Calculated properties

Mo2CoS4 in C2/m
functional: GGA-PBE
density of states within about 0.2 eV of the Fermi energy: 0.516 states/eV per atom

AuCu3-type Pb3La, (111) face, 5.7 Å film
functional: GGA-PBE
remark: doubtful
density of states within about 0.2 eV of the Fermi energy: 0.810 states/eV per atom

ordered Ba0.5Sr0.5Mg, slab cut parallel to the (010) plane, about 8 Å thick (on the ordered crystal's own axes)
functional: GGA-PBE
density of states within about 0.2 eV of the Fermi energy: 0.982 states/eV per atom

PtNiGe2 in Pmn21
functional: r²SCAN
density of states within about 0.2 eV of the Fermi energy: 0.319 states/eV per atom

GaAlAsBi in R3m
functional: LDA
density of states within about 0.2 eV of the Fermi energy: 0.089 states/eV per atom

ordered Hf0.5Ti0.5Si2 in F222, (110) face, 8.4 Å film
functional: GGA-PBE
density of states within about 0.2 eV of the Fermi energy: 0.578 states/eV per atom

BiInCuZr in P4/nmm
functional: GGA-PBE
density of states within about 0.2 eV of the Fermi energy: 0.435 states/eV per atom

ordered In0.5Ga0.5Bi in R-3m, (11-20) face, 4.3 Å film
functional: GGA-PBE
remark: doubtful
density of states within about 0.2 eV of the Fermi energy: 0.430 states/eV per atom

rutile-type IrO2, (100) face, 11.4 Å film
functional: r2SCAN+D3(BJ)
density of states within about 0.2 eV of the Fermi energy: 0.719 states/eV per atom

2H-TaS2, isolated sheet, 2 layers
functional: GGA-PBE
density of states within about 0.2 eV of the Fermi energy: 0.732 states/eV per atom

tetragonal ZnNi
functional: GGA-PBEsol
density of states within about 0.2 eV of the Fermi energy: 0.297 states/eV per atom

TiW2ZrC4 in C2/m
functional: GGA-PBE
density of states within about 0.2 eV of the Fermi energy: 0.318 states/eV per atom

body-centered cubic Mo, (110) face, 8.9 Å film
functional: GGA-PBEsol
density of states within about 0.2 eV of the Fermi energy: 0.956 states/eV per atom

ScYCl2 in P2/m
functional: LDA
density of states within about 0.2 eV of the Fermi energy: 1.098 states/eV per atom

full-Heusler Ni2MnSb, (110) face, 4.2 Å film
functional: LDA
density of states within about 0.2 eV of the Fermi energy: 0.739 states/eV per atom
spin polarisation in the vicinity of the Fermi level: -23.03 %
maximum local spin moment: 4.140 μB

AgCo in R-3m, (11-20) face, 5.3 Å film
functional: GGA-PBEsol
density of states within about 0.2 eV of the Fermi energy: 1.210 states/eV per atom
spin polarisation in the vicinity of the Fermi level: -70.62 %
maximum local spin moment: 1.868 μB

IrCoAl2, (110) film, about 8 Å thick, with Ti for the outermost Al
functional: LDA (VWN)
density of states within about 0.2 eV of the Fermi energy: 0.785 states/eV per atom

MnP-type NiSi, (001) face, 11.3 Å film
functional: r2SCAN+rVV10
density of states within about 0.2 eV of the Fermi energy: 0.380 states/eV per atom

marcasite-type NiSb2
functional: LDA
density of states within about 0.2 eV of the Fermi energy: 0.419 states/eV per atom

TiSi in Cmmm, (010) surface, 6.3 Å film
functional: revPBE
density of states within about 0.2 eV of the Fermi energy: 0.748 states/eV per atom

TaAgS3 in Cmcm, (110) face, 13.0 Å film
functional: GGA-PBEsol
density of states within about 0.2 eV of the Fermi energy: 0.057 states/eV per atom

IrTe2 in P-3m1, sheet, 1 layer
functional: PBE+D3(BJ)
density of states within about 0.2 eV of the Fermi energy: 0.844 states/eV per atom

fcc Au, (311) face, 13.8 Å film
functional: GGA-PBE
density of states within about 0.2 eV of the Fermi energy: 0.298 states/eV per atom

Ni2B in I4/mcm
functional: GGA-PBE
density of states within about 0.2 eV of the Fermi energy: 0.633 states/eV per atom